{"compound": "gas-phase abstraction Rh(EtCp)(CO)2 + H → Rh(cyclo[C(CHCH3)CHCHCHCH])(CO)2 + H2", "method": "ωB97X-D3(BJ)", "first product's Hirshfeld charge on rhodium [e]": 0.21, "d(H–H) of the new bond in the second product [Å]": 0.76, "H–H Mayer bond order (newly formed bond, second product)": 1.00}